[PBE] InTe, free-standing 2D crystal (remark: without LO-TO splitting): top optical phonon = 195 cm-1
[PBEsol] CuIn₂ [P3̄m1, trigonal], at 2 GPa (remark: without LO-TO splitting): top optical phonon = 190 cm-1
[r²SCAN] antiperovskite CInY₃, -1.2% biaxial strain in the (110) plane (remark: without LO-TO splitting): top optical phonon = 372 cm-1
[PET-OMat-S (machine-learned potential)] Co₃Cu₃W₂ [Amm2, orthorhombic] (remark: without LO-TO splitting): top optical phonon = 259 cm-1
[PET-OMAD-S (machine-learned potential)] Bi₂CaHg₂ [P3̄m1, trigonal] (remark: without LO-TO splitting): top optical phonon = 163 cm-1
[rVV10] AlAs₄B₂Ga [Pmm2, orthorhombic] (remark: without LO-TO splitting): top optical phonon = 754 cm-1
[RPBE] CsCl-type RuSi, -1.5% uniaxial strain along [001] (remark: without LO-TO splitting): top optical phonon = 226 cm-1
[PET-OMat-S (machine-learned potential)] ISb₂Se₈ [I422, tetragonal] (remark: without LO-TO splitting): top optical phonon = 168 cm-1